Calculated properties

* P_i in the a-Ti₀.₅₀Si₀.₅₀ layer of a contact to Si (site 2, coordination 3 Ti + 5 Si, sample 23): HSE06+SOC segregation energy from the bulk 0.52 eV, shift of the electron barrier 0.087 eV